LDA predicts that orthorhombic CGe3Si4 [Amm2, #38] (+1% uniaxial strain parallel to [010]) has an electronic DOS in a window of about ±0.2 eV centered on the Fermi energy of 0.111 states/eV per atom.
RPBE predicts that trigonal CuPt [P3m1, #156] (under biaxial strain of +2.25% in the (0001) plane, other dimensions fixed) has an electronic DOS in a window of about ±0.2 eV centered on the Fermi energy of 0.599 states/eV per atom.
PW91 gives AgO2 [P42/mnm] an electronic DOS in a window of about ±0.2 eV centered on the Fermi energy of 0.444 states/eV per atom.
In the lab, In (I4/mmm) shows a C11 of 44.5 GPa (single crystal, 293 K), a C12 of 40.06 GPa (bct, single crystal, 300 K), a C13 of 41.51 GPa (bct, single crystal, 300 K) and a C33 of 45.15 GPa (tetragonal, single crystal, 300 K, adiabatic). LDA gives In [I4/mmm] an electronic DOS in a window of about ±0.2 eV centered on the Fermi energy of 0.479 states/eV per atom, an average band velocity magnitude at E_F of 14.18 10⁵ m/s, a stiffness matrix element C11 of 45.29 GPa, a stiffness matrix element C12 of 51.87 GPa, a stiffness matrix element C13 of 46.55 GPa and a stiffness matrix element C33 of 47.28 GPa.
PBEsol gives tetragonal BiCuOTe [P4/nmm, #129] ((001) in-plane biaxial strain of -0.5%) (remark: doubtful) an electronic DOS in a window of about ±0.2 eV centered on the Fermi energy of 0.107 states/eV per atom.
PBE gives Pb2FeSe2Te [P3m1] an electronic DOS in a window of about ±0.2 eV centered on the Fermi energy of 0.786 states/eV per atom, a degree of spin polarisation around E_F of -60.93 % and a largest atomic spin magnetic moment of 3.035 μ_B.
PW91 predicts that antifluorite Be2Si ((001) in-plane biaxial strain of -1%) has an electronic DOS in a window of about ±0.2 eV centered on the Fermi energy of 0.132 states/eV per atom.
r2SCAN predicts that cubic Cu4ScY3 [Im-3m, #229] ((001) in-plane biaxial strain of +1.5%) has an electronic DOS in a window of about ±0.2 eV centered on the Fermi energy of 0.604 states/eV per atom, a ΔE vs. the undeformed cell of 3.028 meV per atom and an average in-plane stress (tensile positive) of 1.735 GPa.